{"compound": "Hf4N3", "space_group": "R3m", "system": "dilute Dy solute", "method": "DFT (r2SCAN)", "dysprosium heat of solution [eV]": -0.25, "dissolution energy of dysprosium at saturation [eV]": 0.49, "relaxation volume of the Dy solute [Å³]": 5.1}